DFT results

Within PET-OMAD-S (machine-learned potential), HfPd2Cu (Pmmn) is found to have a cell volume per atom of 15.0 Å^3/atom. A neutral Ga-on-C antisite (site 2 of 2) in Ti5Ga2C3 (R-3m) (40-atom cell) was studied in DFT-r2SCAN, where its average DOS within approximately ±0.4 eV of the Fermi level equals 0.370 states/eV per atom. AuAgIn (I4mm) was studied in DFT-r2SCAN, where its average DOS within approximately ±0.2 eV of the Fermi level equals 0.284 states/eV per atom and its average vF equals 12.09 10⁵ m/s. Within DFT-r2SCAN, the orthorhombic Ni2SnSb(100) surface (No. 57) (d_slab = 7.9 Å) is found to have an average DOS within approximately ±0.2 eV of the Fermi level of 0.654 states/eV per atom. RbLiRuF6 (P312) was studied in DFT-PBEsol (remark: without LO-TO splitting), where its highest phonon wavenumber at q = 0 (without LO–TO splitting) equals 585 cm^-1. Within DFT-HSE06, the tetragonal Co2PtAl3(101) surface (No. 123) (d_slab = 10.7 Å) is found to have a work function φ of 3.67 eV. Within BEEF-vdW, tetragonal FeRuCo4Ga8 (No. 123) is found to have an average DOS within approximately ±0.4 eV of the Fermi level of 0.473 states/eV per atom, a near-EF spin polarization of -2.48 % and a maximum local spin moment of 0.765 μ_B. The (311) surface of L12 PdCu3 (Pm-3m) (6.6 Å film) was studied in DFT-HSE06 (remark: doubtful: it includes the strain energy of another functional's geometry), where its surface formation energy equals 1.55 J/m^2. rhombohedral Cd4ZnS4Te (No. 160) was studied in r²SCAN+D3(BJ), where its cell volume per atom equals 25.5 Å^3/atom. triclinic Ir2RhSn4 (No. 1) was studied in DFT (LDA), where its average DOS within approximately ±0.4 eV of the Fermi level equals 0.550 states/eV per atom. Zinc on the silver site (next to 5 Ag and 7 Au) in monoclinic Au7Ag5 (No. 12) (1/15 substitution) was studied in DFT-PBEsol, where its energy of substitution equals -0.22 eV. Sb substituting for P (next to 2 P) in HgP2 (P43212) (1 in 32) was studied in DFT-PBEsol, where its energy of substitution equals 0.64 eV. Within PET-OMAD-S (machine-learned potential), a neutral silicon-on-germanium antisite defect (site 1 of 8) in triclinic Sn7SiGe8 (No. 1) (vs. pure elements, 32 atoms/cell) is found to have a ΔEf of 0.21 eV. Lead on the molybdenum site (site 2 of 2) in monoclinic Zn3Mo2O9 (No. 11) (1/4 substitution) was studied in r²SCAN+rVV10, where its total magnetization of the cell equals 2 μ_B and its maximum local spin moment equals 0.844 μ_B. Within BEEF-vdW, orthorhombic Ti5SiCN3 (No. 44) (remark: doubtful: the cell and its end members may not have kept one structure) is found to have an enthalpy of mixing ΔH_mix from the Immm end members Ti5C2N3 and Ti5Si2N3 of 168.9 meV atom⁻¹. Within DFT-r2SCAN, a neutral calcium vacancy in rhombohedral CaNi2P2O8 (No. 148) (supercell size: 52 atoms) is found to have a mean radial shift ⟨Δr⟩ of the defect's first neighbours (negative if inward) of 0.118 Å and a largest displacement of a host atom of 0.280 Å. Within WC, rhenium on the palladium site in L12 FePd3 (1/24 substitution) (remark: doubtful: it includes the strain energy of another functional's geometry) is found to have an energy of substitution of 1.09 eV. the trigonal Mn2Ga2Si(0001) surface (No. 164) (d_slab = 5.0 Å) was studied in DFT-HSE06, where its work function φ equals 4.41 eV. The (111) surface of Ti3Sb (Pm-3m) (11.8 Å film) was studied in PBEsol+DMFT, where its largest long-lived d-shell local moment in the paramagnetic state equals 0.398 μ_B, its maximum instantaneous local moment of a d shell equals 1.728 μ_B and its m*/m_band equals 1.325. A neutral Rh vacancy in V2RhC (P63/mmc) (32-atom cell, from the pure elements) was studied in DFT-PBEsol, where its ΔEf equals 3.05 eV. A neutral ruthenium vacancy (site 4 of 4) in orthorhombic TaNbRu4Rh2 (No. 25) (vs. pure elements, 32 atoms/cell) was studied in DFT-HSE06 (remark: doubtful: it includes the strain energy of another functional's geometry), where its ΔEf equals 2.49 eV. tetragonal V2Se (No. 129) was studied in DFT (LDA), where its theoretical E_gap equals 0.00 eV. Niobium on the germanium site in orthorhombic Ga2GeO5 (No. 58) (1/4 substitution) was studied in r²SCAN+rVV10 (remark: doubtful: differences from other cells or methods may come from unequal k-meshes, smearings or other settings), where its maximum local spin moment equals 0.460 μ_B. monoclinic Rb4Mg2IClBr6 (No. 12) was studied in DFT-PBEsol, where its formation energy per atom equals -1.76 eV atom⁻¹.